Computed values

We ran HSE on Sn3GeO8 [Immm] and found that its enthalpy of mixing ΔH_mix from the P42/mnm end members GeO2 and SnO2 is 35.03 meV per atom.